Simulation summary

When Ba$_{3}$Lu$_{4}$O$_{9}$ (space group No. 146) ((10$\bar{1}$0) in-plane biaxial strain of -2.4%) is calculated with r2SCAN meta-GGA, the average in-plane stress (tensile positive) is -5.769 GPa.
We ran r²SCAN+rVV10 on tungstia (space group No. 113) ((100) in-plane biaxial strain of -0.75%) and found that its average in-plane stress (tensile positive) is -0.340 GPa.
When Pt$_{8}$NiPd (space group No. 83) ((001) in-plane biaxial strain of +1.6%) is calculated with r2SCAN meta-GGA, the average in-plane stress (tensile positive) is 3.261 GPa.
We ran DFT (PBEsol) on α-strontium metasilicate ((001) in-plane biaxial strain of +3.6%) and found that its average in-plane stress (tensile positive) is 3.378 GPa.